- BiAg3Te4 (C2/m), neutral bismuth on the silver site (Bi_Ag) (site 2 of 2), 24-atom supercell, referenced to the pure elements: hybrid DFT (HSE06) (remark: doubtful: it includes the strain energy of another functional's geometry) ΔEf -0.56 eV